Computed values

## Hf6N (space group R-3)
DFT (r2SCAN) results
cell volume per atom: 20 Å3/atom

## α-HfNCl
HSE06+D3 results
calculated Eg: 3.3 eV
experiment: HfNCl (β, R-3m): band gap = 3.5 eV (indirect, approximate)